ordered TiTa0.5Nb0.5Ge2As2 in I4mm | r²SCAN | E_form: -0.54 eV atom⁻¹
CGe3Si3Ta in Pmm2 | PET-MAD-S 1.6 (machine-learned potential) | Voigt–Reuss–Hill shear modulus: 36.49 GPa | VRH Young's modulus: 97.77 GPa | polycrystalline Poisson's ratio ν (Hill average): 0.340 | vL (polycrystal): 5.272 km s⁻¹ | speed of sound (shear waves, polycrystal): 2.598 km s⁻¹ | θD from elastic constants: 325.4 K